compound & symmetry & method & N(EF) [per eV per atom] \\
\hline
YRuGa4 & No. 51 & r2SCAN meta-GGA & 0.30 \\
ScCrIr4Ga2 & No. 123 & r2SCAN meta-GGA & 0.33 \\
La5NS4 & No. 166 & r2SCAN meta-GGA & 0.45 \\
Mg5Zn12Al2 & C2/m & r2SCAN meta-GGA & 0.29 \\
Fe3Pd6Cu2 & No. 12 & r2SCAN meta-GGA & 0.53 \\
PdPt2Ag & No. 123 & r2SCAN meta-GGA & 0.94 \\
NaAg2BiO4 & No. 129 & r2SCAN meta-GGA & 0.24 \\
FeRu3Ga2 & P4/mmm & r2SCAN meta-GGA & 0.77 \\
Y3Cu2Ag & P4/mmm & r2SCAN meta-GGA & 0.55 \\
Mg4In4Sn & No. 139 & r2SCAN meta-GGA & 0.36 \\
NbNi12Al3 & No. 123 & r2SCAN meta-GGA & 0.48 \\
K4Pu3HfTe8 & No. 166 & r²SCAN+rVV10 & 0.53 \\
Rb3NaMn2Br9 & No. 164 & r²SCAN+U+rVV10 & 0.13 \\
Mn2Ni3Pt3 & No. 47 & r2SCAN meta-GGA & 0.52 \\
Ba2Ca3Al3Ge4 & No. 189 & r2SCAN meta-GGA & 0.66 \\
AgIn4Sn4 & No. 121 & r2SCAN meta-GGA & 0.50 \\
Zr3Ni & No. 123 & r2SCAN meta-GGA & 0.81 \\
Ca2MgPt3Al4 & No. 115 & r2SCAN meta-GGA & 0.48 \\
SrPt2GeSb & No. 11 & r2SCAN meta-GGA & 0.40 \\
Mg2AlB6 & No. 55 & r2SCAN meta-GGA & 0.13 \\
SrCa2GaN & No. 123 & r²SCAN+rVV10 & 0.43 \\
La4RuCd & No. 216 & r2SCAN meta-GGA & 0.98 \\
Sc3FeCo2 & No. 123 & r2SCAN meta-GGA & 0.60 \\
Sc2AuSe & No. 63 & r2SCAN meta-GGA & 0.46 \\